{"formula": "InGaZnO4 in the amorphous state", "case": "O atom (of a hydroxyl; neighbours Zn at 1.91 Å (which has 4 O), Ga at 2.13 Å (5 O), In at 2.31 Å (6 O); H at 0.979 Å; 0.98 Å from the defect) at interstitial H (charge +1; as a hydroxyl; nearest metals Zn at 2.2 Å, In at 2.5 Å, In at 2.6 Å, Ga at 2.6 Å and In at 2.7 Å), broadened by 1 eV, energy scale aligned to the experimental peak of ZnO", "xc": "r2SCAN with half a core hole", "remark": "not checked against measurements; a learned potential made the glass", "height of the only peak in the O K-edge absorption cross-section [Mb]": 1.33}